Simulation summary

When AuS2I (C2221, orthorhombic) is calculated with r2SCAN+D4 (remark: doubtful), the hole mass (harmonic mean over directions) is 0.729 m_e.
We ran DFT-PBEsol on ordered In0.2Al0.8N (I-4, tetragonal) (remark: doubtful) and found that its hole mass (harmonic mean over directions) is 0.606 m_e.
When Sr2SeH2 (I4/mmm) is calculated with LMBJ (remark: doubtful), the hole mass (harmonic mean over directions) is 1.041 m_e.
We ran PBEsol+D3(BJ) on Rb3CsTeSe (I212121, orthorhombic) and found that its hole mass (harmonic mean over directions) is 1.779 m_e and its energy of mixing from CsRb3Te2 and CsRb3Se2 in the P-4m2 structure is 4.814 meV/atom.
We ran DFT-PBEsol on Zn5CdS4Se2 (P3m1, trigonal) and found that its hole mass (harmonic mean over directions) is 0.410 m_e, its shear modulus (Hill average) is 28.27 GPa, its Young's modulus (Hill average) is 74.66 GPa, its elastic constant C11 is 107.7 GPa and its elastic constant C12 is 51.89 GPa.
When InGeBiS (P3m1) is calculated with mBEEF (remark: doubtful), the hole mass (harmonic mean over directions) is 0.425 m_e.
We ran DFT-r2SCAN on MgCa2Se3 (Immm, orthorhombic) and found that its hole mass (harmonic mean over directions) is 0.465 m_e.
We ran DFT-r2SCAN on B3PAsSb (P3m1, trigonal) and found that its hole mass (harmonic mean over directions) is 0.253 m_e, its shear modulus (Hill average) is 121.7 GPa, its Young's modulus (Hill average) is 279.6 GPa, its elastic constant C11 is 301.0 GPa and its elastic constant C12 is 51.30 GPa.
We ran BEEF-vdW on Cu2SrSiSe4 (I-42m, tetragonal) and found that its hole mass (harmonic mean over directions) is 0.627 m_e.
We ran r2SCAN+rVV10+SOC on AlCd2AgS4 (I-42m, tetragonal) (remark: doubtful) and found that its hole mass (harmonic mean over directions) is 1.308 m_e.
We ran DFT-r2SCAN on PdK2S3 (C2/m, monoclinic) (remark: doubtful) and found that its hole mass (harmonic mean over directions) is 1.383 m_e.
We ran DFT-r2SCAN on CuRbTe (P63/mmc, hexagonal) and found that its hole mass (harmonic mean over directions) is 0.221 m_e.
When ZnSrBaAsSb (Pm, monoclinic) is calculated with DFT-PBEsol (remark: doubtful: the gap is so narrow that the bands may be inverted), the hole mass (harmonic mean over directions) is 0.158 m_e.
When CdAg2GeTe4 (I-4, tetragonal) is calculated with DFT-r2SCAN, the hole mass (harmonic mean over directions) is 0.132 m_e.
We ran DFT-PBEsol on ZnSn2PbSe3S (Cm, monoclinic) and found that its hole mass (harmonic mean over directions) is 0.278 m_e, its shear modulus (Hill average) is 13.24 GPa, its Young's modulus (Hill average) is 34.64 GPa, its highest zone-centre vibration of the computed cell is 229.9 cm⁻¹, its energy of mixing from PbSn2ZnS4 and PbSn2ZnSe4 in the Cm structure is 10.26 meV/atom and its Poisson's ratio (Hill average) is 0.308.
When BeCaPH (P3m1, trigonal) is calculated with DFT-r2SCAN, the hole mass (harmonic mean over directions) is 0.446 m_e.